| Formula | System | Method | Remark | Total energy relative to the ferroelectric orthorhombic (Pca2_1) film [meV per formula unit] |
|---|---|---|---|---|
| ZrO₂:Gd (Pca2₁, 6.25% cation-site substitution, 1.56% of O sites vacant for charge balance) | lattice-matched to the polar phase's (111) plane under 0% biaxial strain, own minimum-energy orientation, cation disorder from a single Zr₃₀Gd₂O₆₃ SQS | HSE06 on r²SCAN+rVV10 geometries | not checked against measurements | -0.3 |
| HfO₂ in the tetragonal P42/nmc phase | epitaxial constraint: polar phase (111), biaxial strain +1%, orientation chosen by lowest energy for this phase | r²SCAN+rVV10 | this method missed its lab check | 77.7 |
| HfO₂:Ba (Pca2₁, 3.12% cation-site substitution, 1.56% of O sites vacant for charge balance) | lattice-matched to the polar phase's (111) plane under -2% biaxial strain, own minimum-energy orientation, cation disorder from a single Hf₃₁BaO₆₃ SQS | DFT (LDA) | not checked against measurements | 0.0 |
| vacancy-compensated Gd-doped Hf₀.₅Zr₀.₅O₂ in the antipolar Pbca structure, 6.25% Gd on cation sites, 1.56% V_O on O sites | lattice-matched to the polar phase's (001) plane under -1% biaxial strain, own minimum-energy orientation, cation disorder from a single Hf₁₅Zr₁₅Gd₂O₆₃ SQS | HSE06 on r²SCAN+rVV10 geometries | not checked against measurements | -12.3 |
| antipolar orthorhombic (Pbca) HfO2 with Ce on 6.25% of the cation sites | clamped to the polar phase's (001) plane at -3% biaxial strain, in its own lowest orientation, one quasi-random Hf30Ce2O64 cell | HSE06 on r²SCAN+rVV10 geometries | not checked against measurements | -93.5 |
| polar orthorhombic (Pca21) ZrO2 | clamped to the polar phase's (111) plane at +2% biaxial strain, in its own lowest orientation | r²SCAN+rVV10 | not checked against measurements | 0.0 |
| P21/c ZrO₂ with 3.12% of the cations replaced by Sr, charge-balanced by O vacancies at 1.56% site concentration | lattice-matched to the polar phase's (001) plane under +3% biaxial strain, own minimum-energy orientation, cation disorder from a single Zr₃₁SrO₆₃ SQS | DFT-PBEsol | not checked against measurements | -99.3 |
| monoclinic P21/c Hf₀.₅Zr₀.₅O₂ | lattice-matched to the polar phase's (001) plane under -2% biaxial strain, own minimum-energy orientation, cation disorder from a single Hf₁₆Zr₁₆O₆₄ SQS | DFT (LDA) | not checked against measurements | -34.3 |
| monoclinic (P21/c) ZrO2 with Y on 6.25% of the cation sites and compensating vacancies on 1.56% of the O sites | clamped to the polar phase's (001) plane at 0% biaxial strain, in its own lowest orientation, one quasi-random Zr30Y2O63 cell | DFT (LDA) | not checked against measurements | -22.4 |
| tetragonal (P42/nmc) Hf0.5Zr0.5O2 with Al on 6.25% of the cation sites and compensating vacancies on 1.56% of the O sites | clamped to the polar phase's (111) plane at +1% biaxial strain, in its own lowest orientation, one quasi-random Hf15Zr15Al2O63 cell | HSE06 on r²SCAN+rVV10 geometries | the same calculation in r2SCAN+rVV10 missed its lab check; the tetragonal cell is distorted, and is tetragonal only on average | 18.6 |
| t-Hf₀.₅Zr₀.₅O₂:Y (P42/nmc) with 6.25% Y on the cation sublattice and 1.56% charge-compensating V_O on the O sublattice | lattice-matched to the polar phase's (001) plane under 0% biaxial strain, own minimum-energy orientation, cation disorder from a single Hf₁₅Zr₁₅Y₂O₆₃ SQS | HSE06 on r²SCAN+rVV10 geometries | the same calculation in r2SCAN+rVV10 missed its lab check; the tetragonal cell is distorted, and is tetragonal only on average | 28.5 |
| vacancy-compensated Ca-doped Hf₀.₅Zr₀.₅O₂ in the antipolar Pbca structure, 3.12% Ca on cation sites, 1.56% V_O on O sites | lattice-matched to the polar phase's (111) plane under 0% biaxial strain, own minimum-energy orientation, cation disorder from a single Zr₁₆Hf₁₅CaO₆₃ SQS | DFT-PBEsol | not checked against measurements | -11.1 |
| ZrO₂:Sc (Pca2₁, 6.25% cation-site substitution, 1.56% of O sites vacant for charge balance) | lattice-matched to the polar phase's (111) plane under +2% biaxial strain, own minimum-energy orientation, cation disorder from a single Zr₃₀Sc₂O₆₃ SQS | r²SCAN+rVV10 | not checked against measurements | 0.0 |
| antipolar orthorhombic (Pbca) ZrO2 with Ca on 3.12% of the cation sites and compensating vacancies on 1.56% of the O sites | clamped to the polar phase's (111) plane at +2% biaxial strain, in its own lowest orientation, one quasi-random Zr31CaO63 cell | DFT-PBEsol | not checked against measurements | 1.1 |
| antipolar orthorhombic (Pbca) Hf0.5Zr0.5O2 with Ti on 6.25% of the cation sites | clamped to the polar phase's (111) plane at +1% biaxial strain, in its own lowest orientation, one quasi-random Hf15Zr15Ti2O64 cell | DFT (LDA) | not checked against measurements | -8.0 |
| P21/c monoclinic phase of Hf₀.₅Zr₀.₅O₂ with Ge dopants occupying 6.25% of cation sites | lattice-matched to the polar phase's (001) plane under -2% biaxial strain, own minimum-energy orientation, cation disorder from a single Hf₁₅Zr₁₅Ge₂O₆₄ SQS | r²SCAN+rVV10 | not checked against measurements | -33.1 |